| Crystal | System | Functional | Remark | Result |
|---|---|---|---|---|
| amorphous SiO2 with 4.1 OH/nm² | reaction C2H5O* → C2H4 + OH* at a full inhibitor layer of ethanol (bound by EtOH + OH* → C2H5O* + H2O; 3.4 per nm²), supercell area of 1.45 nm² | r2SCAN+rVV10 | one patch of a glass that a learned potential made; the slab has a lower form | d_TS(H–O) of the bond formed in the reaction 1.48 Å; O–C separation at the saddle point for the bond that breaks 2.17 Å; C–H separation at the saddle point for the bond that breaks 1.24 Å; TS imaginary frequency (lower bound) 1247 1/cm |
| amorphous HfO2 with 6.7 OH per nm² | reaction OH* + BuCCH → C6H9* + H2O (BuCCH = 1-hexyne), 1.19 nm² cell | r2SCAN+rVV10 | one patch of a glass that a learned potential made | d_TS(H–O) of the bond formed in the reaction 1.20 Å; d_TS(Hf–C) of the bond formed in the reaction 2.47 Å; C–H separation at the saddle point for the bond that breaks 1.38 Å; Hf–O separation at the saddle point for the bond that breaks 2.31 Å; TS imaginary frequency (lower bound) 819 1/cm; ZPE correction to the transition-state energy, relative to the separated reactants -0.07 eV |
| amorphous Al2O3 with 7.2 OH/nm² | reaction C4H11OSi* + H* → C4H12OSi at a full inhibitor layer of butylsilane (bound by SiH3(nBu) + H* → SiC4H11* + H2; 2.7 per nm²), supercell area of 1.11 nm² | r2SCAN+rVV10 | one patch of a glass that a learned potential made; the reference surface relaxed to a lower form; the slab has a lower form | d_TS(H–O) of the bond formed in the reaction 1.15 Å; O–H separation at the saddle point for the bond that breaks 1.29 Å; O–Al separation at the saddle point for the bond that breaks 1.97 Å; TS imaginary frequency (lower bound) 804 1/cm; zero-point energy change from the reactant state to the transition state -0.12 eV |
| monoclinic ZrO2(001) ALD starting surface with 7.5 bridging hydroxyls (OH) per nm² | reaction O-H* + Ti(OiPr)4 → O-Ti(OiPr)3* + iPrOH (first ligand exchange), surface supercell of 1.07 nm² | r2SCAN+rVV10 | crowded by its periodic images | d(H–O) at the TS (bond formed) 1.15 Å; d(Ti–O) at the TS (bond formed) 2.23 Å; transition-state interatomic distance of the O–H bond broken in the reaction 1.25 Å; transition-state interatomic distance of the Ti–O bond broken in the reaction 2.01 Å; lower limit of the transition-state imaginary frequency 210 1/cm |
| amorphous Si3N4 with surface densities of 4.3 NH2 and 4.3 NH per nm² | reaction N-H* + benzaldehyde → N-(benzaldehyde·H)*, supercell area of 1.16 nm² | r2SCAN+rVV10 | one patch of a glass that a learned potential made; the slab has a lower form | d_TS(H–O) of the bond formed in the reaction 1.05 Å; d_TS(C–N) of the bond formed in the reaction 1.54 Å; N–H separation at the saddle point for the bond that breaks 1.58 Å; TS imaginary frequency (lower bound) 60 1/cm |
| amorphous Ta2O5 with 4.7 OH/nm² | reaction C5H13O3Si* + H* → C5H14O3Si at a full inhibitor layer of trimethoxy(propyl)silane (bound by Si(nPr)(OMe)3 + H* → SiC5H13O2* + CH4O; 1.6 per nm²), supercell area of 1.27 nm² | r2SCAN+rVV10 | one patch of a glass that a learned potential made; other bonds change too; the slab has a lower form | d_TS(H–O) of the bond formed in the reaction 1.43 Å; O–H separation at the saddle point for the bond that breaks 1.08 Å; O–Ta separation at the saddle point for the bond that breaks 2.57 Å; TS imaginary frequency (lower bound) 200 1/cm; zero-point energy change from the reactant state to the transition state -0.04 eV |